Within PET-MAD-S 1.6 (machine-learned potential), Zn3CdBe4S8 [#156] is found to have a minimum optical phonon frequency ω_min at the Γ point (imaginary modes negative) of 34.17 cm⁻¹, a Tr(κL)/3 at room temperature of 13.63 W/(m K), a lattice thermal conductivity perpendicular to the c axis at room temperature of 16.67 W/(m K), a lattice thermal conductivity κL along c at room temperature of 7.549 W/(m K) and an average lattice thermal conductivity of the isotopically pure crystal at room temperature of 14.38 W/(m K).

In2Ga4AlN7 [Imm2] was studied in PET-OMAD-S+D3(BJ) (machine-learned potential), where its minimum optical phonon frequency ω_min at the Γ point (imaginary modes negative) equals 70.78 cm⁻¹.